First-principles data

Q: What does DFT-r2SCAN give for Ti₇Pt₆Cu₃N₃(110) surface in Pm3̄m, #221?
A: The surface energy is 2.09 J/m^2.

Task: estimate the r²SCAN+rVV10 result for W₃Mo₃Te₈(011̄2) surface in R3, #146.
Answer: surface energy 0.58 J/m^2

Task: estimate the DFT-r2SCAN result for AgMg₈Hg₇Te₁₆(111) surface in P4̄, #81.
Answer: surface energy 0.30 J/m^2

Task: estimate the DFT-r2SCAN result for the (100) surface of CaYAlO4 in I4mm.
Answer: surface energy 1.39 J/m^2

Q: What does DFT-r2SCAN give for the (20-1) surface of In4Hf3O12 in P-1?
A: The surface energy is 1.08 J/m^2.

Q: What does r²SCAN+rVV10 give for Na₂MgCl₄(111) surface in Fd3̄m, #227 (remark: perhaps lowered by a distortion)?
A: The surface energy is 0.42 J/m^2.

Task: estimate the DFT-r2SCAN result for YPdAu(001) surface in I4mm, #107.
Answer: surface energy 1.27 J/m^2

Task: estimate the DFT-r2SCAN result for Nb₅WOs₂(123̄8) surface in R3̄m, #166.
Answer: surface energy 3.03 J/m^2

Q: What does DFT-r2SCAN give for Cu₂ZnSiSe₂S₂(100) surface in C2, #5 (remark: may be polar)?
A: The surface energy is 1.13 J/m^2.

Q: What does r²SCAN+rVV10 give for Cs₂PdTl₂(110) surface in I4/mmm, #139 (remark: perhaps lowered by a distortion)?
A: The surface energy is 0.29 J/m^2.

Q: What does DFT-r2SCAN give for the (0001) surface of Hf3HgB5H in P-3m1?
A: The surface energy is 0.21 J/m^2.

Task: estimate the DFT-r2SCAN result for the (10-10) surface of HfPd3 in P63/mmc.
Answer: surface energy 1.76 J/m^2

Q: What does DFT-r2SCAN give for Ba₂LaCu₂TaO₉(112) surface in P4/mmm, #123?
A: The surface energy is 1.15 J/m^2.

Task: estimate the DFT-r2SCAN result for the (12-1) surface of La3Sc5O12 in Pm.
Answer: surface energy 1.19 J/m^2

Task: estimate the DFT-r2SCAN result for the (121) surface of Ag2BeSiSe4 in I-4.
Answer: surface energy 0.41 J/m^2

Task: estimate the DFT-r2SCAN result for CaAl₂O₄(201) surface in P2₁/m, #11.
Answer: surface energy 1.15 J/m^2

Task: estimate the DFT-r2SCAN result for Y₄CuAu₃Si₄(112̄2) surface in P6₃/mmc, #194.
Answer: surface energy 1.34 J/m^2

Task: estimate the DFT-r2SCAN result for Be₄₉C₁₇N₁₀(0001) surface in R3m, #160.
Answer: surface energy 1.45 J/m^2

Q: What does DFT-r2SCAN give for MgNiTa₄O₁₂(100) surface in Cmmm, #65?
A: The surface energy is 1.07 J/m^2.

Task: estimate the DFT-r2SCAN result for Ba₁₆GdSc₁₅O₄₀(101) surface in P1, #1.
Answer: surface energy 0.87 J/m^2

Q: What does DFT-r2SCAN give for the (21-31) surface of NbAs in P-6m2?
A: The surface energy is 2.12 J/m^2.

Q: What does DFT-r2SCAN give for HfZr₂P(001) surface in P4₂/n, #86?
A: The surface energy is 1.90 J/m^2.

Q: What does DFT-PBEsol give for LaNiRu(001) surface in Imma, #74 (no spin)?
A: The surface energy is 1.59 J/m^2.

Task: estimate the DFT-r2SCAN result for the (001) surface of Sc2Hf8Sn2N9 in P4/mmm.
Answer: surface energy 0.96 J/m^2